Computed values

formula & symmetry & functional & formation energy from the elements [eV per atom] \\
\hline
NaLiPo & P4/nmm & r2SCAN+rVV10 & -0.99 \\